Ca2Pd4Zn3 in Cmce, No. 64
functional: r2SCAN
mean Bader basin volume (Ca): 13.3 Å³
mean Bader basin volume (Pd): 22.0 Å³
mean Bader basin volume (Zn): 14.8 Å³

ZnGa2Al9 in P4/mmm, No. 123
functional: r2SCAN
mean Bader basin volume (Zn): 17.3 Å³
mean Bader basin volume (Ga): 20.0 Å³
mean Bader basin volume (Al): 14.9 Å³

Rh4Zn5Ge in C2/m, No. 12
functional: r2SCAN
mean Bader basin volume (Rh): 16.6 Å³
mean Bader basin volume (Zn): 11.4 Å³
mean Bader basin volume (Ge): 12.8 Å³

MnTi2S4 in R3m, No. 160
functional: r2SCAN
mean Bader basin volume (Mn): 13.6 Å³
mean Bader basin volume (Ti): 9.7 Å³
mean Bader basin volume (S): 25.3 Å³

KCa2Nb3O10 in P21/m, No. 11
functional: r2SCAN
mean Bader basin volume (K): 20.2 Å³
mean Bader basin volume (Ca): 11.6 Å³
mean Bader basin volume (Nb): 9.2 Å³
mean Bader basin volume (O): 14.7 Å³

SrBeNpN3 in P21/m, No. 11
functional: r2SCAN
mean Bader basin volume (Sr): 17.8 Å³
mean Bader basin volume (Be): 1.6 Å³
mean Bader basin volume (Np): 16.7 Å³
mean Bader basin volume (N): 16.9 Å³

SrFe4Al8 in I4/mmm, No. 139
functional: r2SCAN
mean Bader basin volume (Sr): 16.5 Å³
mean Bader basin volume (Fe): 19.1 Å³
mean Bader basin volume (Al): 13.3 Å³

Ba2CaIn2As4 in C2/m, No. 12
functional: r²SCAN+rVV10
mean Bader basin volume (Ba): 28.6 Å³
mean Bader basin volume (Ca): 14.4 Å³
mean Bader basin volume (In): 21.8 Å³
mean Bader basin volume (As): 35.8 Å³

GdYAg2Se4 in Cmm2, No. 35
functional: r2SCAN
mean Bader basin volume (Ag): 21.6 Å³
mean Bader basin volume (Gd): 17.3 Å³
mean Bader basin volume (Y): 15.2 Å³
mean Bader basin volume (Se): 30.9 Å³

RbYbO2 in R-3m
functional: r2SCAN
mean Bader basin volume (Rb): 22.3 Å³
mean Bader basin volume (Yb): 12.7 Å³
mean Bader basin volume (O): 15.3 Å³

Ba2CaGa2O6 in I4/mmm, No. 139
functional: r2SCAN
mean Bader basin volume (Ba): 22.3 Å³
mean Bader basin volume (Ca): 11.3 Å³
mean Bader basin volume (Ga): 8.3 Å³
mean Bader basin volume (O): 13.7 Å³

Sc3CSeF in P21/m
functional: r2SCAN
mean Bader basin volume (Sc): 12.8 Å³
mean Bader basin volume (C): 18.2 Å³
mean Bader basin volume (Se): 29.1 Å³
mean Bader basin volume (F): 11.7 Å³

Nb2SiC in P63/mmc, No. 194
functional: r2SCAN
mean Bader basin volume (Nb): 12.8 Å³
mean Bader basin volume (Si): 18.5 Å³
mean Bader basin volume (C): 11.5 Å³

SrCaPt2Zn2 in P-3m1, No. 164
functional: r2SCAN
mean Bader basin volume (Sr): 19.3 Å³
mean Bader basin volume (Ca): 13.2 Å³
mean Bader basin volume (Pt): 31.8 Å³
mean Bader basin volume (Zn): 18.0 Å³

Rh4AgIn5 in P4/mmm
functional: r2SCAN
mean Bader basin volume (Rh): 18.1 Å³
mean Bader basin volume (Ag): 19.8 Å³
mean Bader basin volume (In): 15.8 Å³

KSrBP2O8 in Cc
functional: r2SCAN
mean Bader basin volume (K): 19.8 Å³
mean Bader basin volume (Sr): 18.2 Å³
mean Bader basin volume (B): 1.1 Å³
mean Bader basin volume (P): 2.8 Å³
mean Bader basin volume (O): 16.4 Å³